Simulation summary

Within PBEsol, Ga2Al4As3Sb3 (Cm) is found to have an a-axis lattice constant of 18.14 Å, a lattice parameter b of 4.187 Å, a lattice parameter c of 8.384 Å, a density of 4.489 g/cc, a mean distance to the closest neighbouring atom of 2.510 Å and an interaxial angle β in the conventional cell of 103.3 °.